First-principles data

## Ni at the Σ19 (116)[1-10] symmetric tilt grain boundary in bcc Mo, most stable interstitial site, one solute atom per 0.61 nm²
DFT-r2SCAN results
remark: this method missed its lab check
ΔE_seg (bulk Mo substitutional reference, negative = exothermic segregation): -1.34 eV